Calculated properties

ordered Zn0.5Cd0.25Hg0.25Se in I-42m by PBEsol => elastic constant C13 50.59 GPa, elastic constant C33 77.02 GPa, elastic constant C44 28.86 GPa, Poisson's ratio (Hill average) 0.343, longitudinal speed of sound in a polycrystal 3.704 km/s, transverse speed of sound in a polycrystal 1.811 km/s
Ag1 Ca1 Co1 Si2 in I-4m2, constrained to the CaCoCuSi2 lattice by HSE06 => elastic constant C13 111.1 GPa, elastic constant C33 232.0 GPa, elastic constant C44 80.28 GPa, largest spin moment on one atom 1.816 μB, Poisson's ratio (Hill average) 0.279, longitudinal speed of sound in a polycrystal 6.581 km/s
Co4 Cu1 Ni1 in P-6 by r2SCAN => elastic constant C13 116.5 GPa, elastic constant C33 394.9 GPa, elastic constant C44 79.29 GPa, largest spin moment on one atom 1.967 μB, orbital moment of the most magnetic element 0.080 μB, Poisson's ratio (Hill average) 0.347
B1 Li1 Mg1 N2 in I-4m2 by HSE06 => elastic constant C13 67.14 GPa, elastic constant C33 184.1 GPa, elastic constant C44 12.96 GPa, Poisson's ratio (Hill average) 0.355, longitudinal speed of sound in a polycrystal 8.197 km/s, transverse speed of sound in a polycrystal 3.891 km/s
Ba3 O1 P2 Zn1 in P4/mmm by PBEsol => elastic constant C13 16.21 GPa, elastic constant C33 144.8 GPa, elastic constant C44 0.56 GPa, Poisson's ratio (Hill average) 0.374
Fe9Co2Pd in P4/mmm by r2SCAN => elastic constant C13 143.5 GPa, elastic constant C33 278.6 GPa, elastic constant C44 122.5 GPa, largest spin moment on one atom 3.033 μB, Poisson's ratio (Hill average) 0.288, longitudinal speed of sound in a polycrystal 6.048 km/s
SrAg2S2 in P-3m1 by PBEsol => elastic constant C13 44.76 GPa, elastic constant C33 103.2 GPa, elastic constant C44 22.39 GPa, Poisson's ratio (Hill average) 0.323, longitudinal speed of sound in a polycrystal 4.205 km/s, transverse speed of sound in a polycrystal 2.151 km/s
Sc2AsBi in P4/mmm by PBEsol => elastic constant C13 26.47 GPa, elastic constant C33 177.5 GPa, elastic constant C44 28.59 GPa, Poisson's ratio (Hill average) 0.263, longitudinal speed of sound in a polycrystal 4.464 km/s, transverse speed of sound in a polycrystal 2.530 km/s
Be1 Cd3 Mg2 S6 in P3m1 by PBEsol => elastic constant C13 46.53 GPa, elastic constant C33 115.9 GPa, elastic constant C44 15.70 GPa, Poisson's ratio (Hill average) 0.376, longitudinal speed of sound in a polycrystal 4.838 km/s, transverse speed of sound in a polycrystal 2.157 km/s
Ag1 O2 Tl1 in R-3m by PBEsol => elastic constant C13 85.95 GPa, elastic constant C33 260.9 GPa, elastic constant C44 7.10 GPa, Poisson's ratio (Hill average) 0.411
ordered Mg0.25Zn0.75Se0.75Te0.25 in P3m1 by PBEsol => elastic constant C13 34.59 GPa, elastic constant C33 102.5 GPa, elastic constant C44 17.77 GPa, Poisson's ratio (Hill average) 0.325, longitudinal speed of sound in a polycrystal 4.151 km/s, transverse speed of sound in a polycrystal 2.112 km/s
At2 Zn1 in I-42d by PBEsol => elastic constant C13 10.51 GPa, elastic constant C33 20.01 GPa, elastic constant C44 11.60 GPa, Poisson's ratio (Hill average) 0.237, longitudinal speed of sound in a polycrystal 1.668 km/s, transverse speed of sound in a polycrystal 0.979 km/s